r²SCAN predicts that CdMgSSe (#25) (remark: without LO-TO splitting) has a top zone-centre optical mode of 331 cm^-1.
SevenNet-l3i5 (machine-learned potential) predicts that Cd₄AlVO₈ (#10) (remark: without LO-TO splitting) has a top zone-centre optical mode of 640 cm^-1.
HSE06@PBE predicts that wurtzite AlSb (#186) ((0001) biaxial strain, ε = +0.75%) has a computed smallest valence-to-conduction band gap at the same k-point of 1.534 eV. When unstrained AlSb (F-43m) is measured, the smallest direct gap is 2.22 eV (300 K, optical).
GGA-PBEsol gives monoclinic MgWO₄ (-3% biaxial strain parallel to (010), zero out-of-plane strain) a strain energy per atom of 24.59 meV atom⁻¹ and a mean in-plane stress (negative in compression) of -12.29 GPa.